{"compound": "InGaZnO4 (amorphous, quench rate = 3 K/ps)", "system": "O atom (bonded to 1 In, 1 Ga and 1 Zn; 2.99 Å from the defect) at an O vacancy (charge 0; the missing O was bonded to 2 In, 1 Ga and 1 Zn; nearest metals Ga at 1.5 Å, Zn at 1.8 Å, In at 2.0 Å, In at 2.5 Å and Zn at 3.3 Å)", "method": "DFT (r2SCAN)", "remark": "such values missed their lab check; a learned potential made the glass", "nuclear quadrupole coupling constant C_Q of ¹⁷O [MHz]": 5.78, "asymmetry η_Q of the quadrupole coupling tensor": 0.62}